{"compound": "monoclinic HfO2", "space_group": "P21/c", "system": "Nb on Hf's site next to interstitial O, charge -2, spin 1/2, about C1 symmetry, nucleus: Nb with 8 O at 2.03 to 2.37 Å, part of the defect and with the most spin", "method": "r²SCAN on HSE06 geometries", "remark": "not checked against measurements", "⁹³Nb NQCC [MHz]": 76.7}
{"compound": "monoclinic zirconium dioxide", "system": "carbon atom occupying an oxygen lattice site neighboring a niobium atom occupying a zirconium lattice site, charge 0, spin 1/2, on the O site with 4 Zr at a mean 2.21 Å, about C1 symmetry, nucleus: Nb with 6 O at 1.94 to 2.33 Å and 1 C at 2.01 Å, part of the defect, 2.01 Å from the atom with the most spin", "method": "DD-PBE0 on HSE06 geometries", "remark": "not checked against measurements; this charge is never the stable one", "⁹³Nb NQCC [MHz]": 95.7}